First-principles data

Within DFT-r2SCAN, hcp Ru (10-13)[1-210] symmetric tilt grain boundary containing In (1 solute atom per 0.67 nm²) (remark: not checked against measurements; the host has moments that may be an artifact) is found to have a free-surface segregation energy from a substitutional site in bulk Ru (negative if bound) (solute left where the cleavage finds it) of -2.78 eV.

Zr at the coincidence interface of Ru(0001) with Ti-terminated TiN(111) (one solute atom per 1.01 nm², matched at 16:13 surface cells, rotated by 13.9°, TiN strained by 0.3% and 0.3%) was studied in DFT-r2SCAN (remark: not checked against measurements; an idealized interface, with no sites tried inside the TiN; the conductor would break within itself first), where its free-surface segregation energy from a substitutional site in bulk Ru (negative if bound) (solute on the TiN fracture surface) equals 0.89 eV.